Computed values

With PBEsol, we obtain for tetragonal Ta2Nb2Co (No. 139) (remark: doubtful: it relaxed to a cell whose proportions differ from the given one's by over 8%) a N(E) within ~0.4 eV of E_F of 0.888 states/eV per atom and a highest phonon frequency at q = 0 for the cell used in the calculation of 252.2 cm^-1.
Calculations on HfMn2Pt9 (P-3m1) with r²SCAN yield a N(E) within ~0.4 eV of E_F of 0.639 states/eV per atom, a spin polarisation near the Fermi level of 15.53 %, a G_VRH of 94.66 GPa, a VRH Young's modulus of 250.2 GPa, an elastic stiffness coefficient c11 of 374.1 GPa and an elastic stiffness coefficient c12 of 173.1 GPa.
Calculations on tetragonal PtZn2Au (No. 123) with OFR2 yield a N(E) within ~0.4 eV of E_F of 0.293 states/eV per atom.
With PBEsol, we obtain for monoclinic BaAgSn (No. 5) a N(E) within ~0.4 eV of E_F of 0.394 states/eV per atom.
With LDA, we obtain for La4Ga2Sn3Ge3 (C2) a N(E) within ~0.4 eV of E_F of 0.497 states/eV per atom.
Calculations on HfZrTiTe3S3 (P1) with HSE06+D3(BJ) yield a N(E) within ~0.4 eV of E_F of 0.098 states/eV per atom and an alloy formation enthalpy from the R3 parent compounds HfZrTiS6 and HfZrTiTe6 of 22.96 meV atom⁻¹.
With HISS, we obtain for Co4CuAgAl4 (Pm) (remark: doubtful: the cell isn't fully relaxed) a N(E) within ~0.4 eV of E_F of 0.251 states/eV per atom, a spin polarisation near the Fermi level of -15.55 %, a maximum spin magnetic moment on a single atom of 1.977 μB and an alloy formation enthalpy from the R3m parent compounds Co2AgAl2 and Co2CuAl2 of 48.50 meV atom⁻¹.
With r²SCAN, we obtain for hexagonal TaNb5C6 (No. 174) a N(E) within ~0.4 eV of E_F of 0.488 states/eV per atom and a highest phonon frequency at q = 0 for the cell used in the calculation of 784.0 cm^-1.